First-principles data

r2SCAN on rescaled PBEsol geometries run on platinum (Pt) in Fm-3m, freestanding (100) thin film (t = 0.39 nm), 2 atomic layers, 300 K, current along [001] (remark: not checked against measurements) finished: ballistic conductance per unit width for a Fermi level shift of -0.2 eV = 5.83 G₀/nm, ballistic conductance per unit width for a Fermi level shift of -0.1 eV = 6.61 G₀/nm, ballistic conductance per unit width for a Fermi level shift of +0.1 eV = 8.94 G₀/nm, ballistic conductance per unit width for a Fermi level shift of +0.2 eV = 8.77 G₀/nm
ωB97M-V//ωB97X-D3(BJ) run on the gas-phase ion-pair formation e⁻ + Mg(thd)2 → Mg(thd)⁺ + thd⁻ + e⁻, thd: 2,2,6,6-tetramethyl-3,5-heptanedionato (remark: not checked against measurements) finished: minimum energy thermochemically required for the reaction at 0 K = 8.53 eV
scalar-relativistic r2SCAN run on neutral Re atom interacting with a neutral Bi atom in vacuum, lowest electronic state found, spin-unrestricted finished: total spin squared ⟨S²⟩ at an interatomic distance of 1 Å = 0.00, total spin squared ⟨S²⟩ at an interatomic distance of 1.1 Å = 0.00, total spin squared ⟨S²⟩ at an interatomic distance of 1.2 Å = 0.00, total spin squared ⟨S²⟩ at an interatomic distance of 1.3 Å = 0.00, total spin squared ⟨S²⟩ at an interatomic distance of 1.4 Å = 0.00, total spin squared ⟨S²⟩ at an interatomic distance of 1.5 Å = 2.02
LDA run on (N, F) co-doped rutile TiO2 with 1 N and 1 F on O sites in 16 formula units, lowest arrangement found, stress-free, space group Fmm2, the ideal rutile cell's axes a ≤ b (remark: the same calculation in r2SCAN+rVV10 missed its lab check; functionals disagree on how polar it is; the cell is polar, so this may be a frozen ferroelectric's response; undoped rutile TiO2 comes out much too soft) finished: a-axis soft-mode frequency = 56 cm⁻¹, soft-mode frequency along the b axis = 56 cm⁻¹, soft TO mode frequency for E ∥ c = 70 cm⁻¹, fraction of the a-axis ionic permittivity due to the soft mode = 0.45, ratio of the soft-mode dielectric strength to the ionic permittivity along b = 0.45, c-axis soft-mode contribution normalized to the c-axis ionic dielectric constant = 0.37